compound & space group & case & functional & remark & result \\
\hline
ordered Hf$_{0.5}$Zr$_{0.5}$O$_{2}$ & Pc, #7 & C-C pair (CO–CO), polar orthorhombic phase, Hf and Zr in alternate (001) planes, charge 0, on the O site with 2 Hf at 2.12 to 2.24 Å and 2 Zr at 2.15 to 2.26 Å and the O site with 2 Hf at 2.13 to 2.25 Å and 2 Zr at 2.13 to 2.26 Å, atom: Zr with 5 O at 2.05 to 2.28 Å and 2 C at 2.18 to 2.19 Å, 2.2 Å from the defect & r2SCAN & - & Zr Bader charge q (ground state) 2.44 e; defect-induced change in the Bader charge on zirconium -0.23 e \\
α-Al$_{2}$O$_{3}$ (0001) (hydroxylated, bridging OH: 15.3 nm⁻²) & - & Zr atom (bonded to 4 Cl, and to 3 O of the surface) of intact adsorbed ZrCl4, at a coverage of 0.73/nm² & r2SCAN on r2SCAN+rVV10 geometries & - & ground-state QTAIM charge of Zr 2.52 e; q$_{Bader}$(Zr) with the core hole (hole charge included) 2.45 e; ΔN$_{Bader}$ of the adsorbate (core-hole state minus ground state, overestimates charge transfer) 0.34 \\
pristine monoclinic ZrO$_{2}$(-111) & - & surface Zr atom (bonded to 8 O; 4.6 Å below the adsorbate-free surface's top heavy atom; one of 2 alike) beside reacted F2 (split into 2 × F (on Zr)), at a coverage of 0.75/nm² & r2SCAN on r2SCAN+rVV10 geometries & other products may be lower & ground-state QTAIM charge of Zr 2.65 e; q$_{Bader}$(Zr) with the core hole (hole charge included) 2.71 e; max–min spread in initial-state Zr 3d5/2 chemical shifts among like atoms 0.10 eV \\
CuAl$_{2}$ (copper dialuminide) & I4/mcm, #140 & vacancy-mediated migration of Zr, replacing aluminum, with an aluminum-site vacancy as its partner & r2SCAN & - & Bader charge on Zr in the most stable configuration 1.31 e; magnetic moment of the zirconium atom in the minimum-energy configuration 0.0 μ_B; defect relaxation volume in the ground state -6.2 Å³; shortest Zr-Al distance in the lowest-energy state 2.87 Å; shortest Zr-Cu distance in the lowest-energy state 3.18 Å \\
Ir(111), with a quarter layer of O in fcc hollows (2×2) & - & Zr atom (bonded to 3 N and 5 C, and to O of the surface) of intact adsorbed ZrCp(NMe2)3, coverage 0.98 per nm² & r2SCAN on r2SCAN+rVV10 geometries & - & ground-state QTAIM charge of Zr 2.36 e; q$_{Bader}$(Zr) with the core hole (hole charge included) 2.17 e; ΔN$_{Bader}$ of the adsorbate (core-hole state minus ground state, overestimates charge transfer) 0.83 \\
one Zr atom on free-standing nanoporous graphene with a pore made by removing one carbon hexagon, its 6 rim atoms replaced by O & - & in its adsorbed configuration & r2SCAN+rVV10 & - & net atomic charge of Zr from Bader analysis 0.98 e; shortest Zr–O interatomic distance 2.53 Å \\
one Zr atom on free-standing monolayer h-BN with a single N vacancy & - & where it lands from below & r2SCAN+rVV10 & - & net atomic charge of Zr from Bader analysis 0.93 e; Hirshfeld moment on Zr 0.68 μ_B; total magnetic moment 1 μ_B; shortest Zr–B interatomic distance 2.28 Å \\
Cu (copper) & Fm-3m, #225 & Zr on Cu's site at the extrinsic stacking fault on (111) & r2SCAN & - & Bader charge on Zr at the site closest to the fault plane 1.51 e; d$_{NN}$(Zr), site closest to fault plane 2.617 Å; net atomic charge of Zr from Bader analysis, far from the fault 1.51 e; nearest-neighbor distance of Zr far from the fault 2.617 Å; relaxation volume far from the fault 11.9 Å³ \\
α-cristobalite SiO$_{2}$ (101) with silanol number α$_{OH}$ = 4.9 nm⁻² (single silanols) & - & Zr atom (in C16H42N4Zr; bonded to 4 N, and to O of the surface) of reacted Zr(NEt2)4 (turned into C16H42N4Zr (with H2 from the slab, on O)), at a coverage of 0.61/nm² & r2SCAN on r2SCAN+rVV10 geometries & other products may be lower & ground-state QTAIM charge of Zr 2.42 e; q$_{Bader}$(Zr) with the core hole (hole charge included) 2.34 e; ΔN$_{Bader}$ of the adsorbate (core-hole state minus ground state, overestimates charge transfer) 0.19 \\
(0001) surface of 4H-SiC with every top-layer Si atom terminated by a single OH & - & Zr atom (in C8H26N4Zr; bonded to 4 N, and to 3 O of the surface) of reacted Zr(NMe2)4 (turned into C8H26N4Zr (with H2 from the slab, on O)), at a coverage of 1.02/nm² & r2SCAN on r2SCAN+rVV10 geometries & an idealized termination; other products may be lower & ground-state QTAIM charge of Zr 2.51 e; q$_{Bader}$(Zr) with the core hole (hole charge included) 2.44 e; ΔN$_{Bader}$ of the adsorbate (core-hole state minus ground state, overestimates charge transfer) 0.30 \\
TiN(111)/o-Hf$_{0.5}$Zr$_{0.5}$O$_{2}$/TiN(111) capacitor with 5.6 excess O atoms/nm² & - & Zr atom (bonded to 6 O at 2.04 to 2.34 Å and 1 F at 2.24 Å; bonded to the added F; 2.9 Å into the orthorhombic Hf0.5Zr0.5O2 from the electrode's outer plane that the polarization points away from) at F on O's site (1.3 Å outside the electrode's outer plane that the polarization points away from) in a stack & r2SCAN & one small model of the interface; the oxide has a head-to-head domain wall & ground-state QTAIM charge of Zr 2.67 e \\
substitutional zirconium on an titanium site in a-TiN & - & unweighted average over sites & r2SCAN & a learned potential made the glass & net atomic charge of Zr from Bader analysis 1.95 e; atoms-in-molecules (AIM) volume of Zr 12.5 Å³; magnetic moment on Zr 0.0 μ_B; first-neighbour distance of the Zr atom 2.12 Å \\